Computed values

TaRu2Ge (I4/mmm), (100) surface, 4.1 Å film; HSE06 (remark: doubtful: it includes the strain energy of another functional's geometry); surface energy: 2.5 J/m2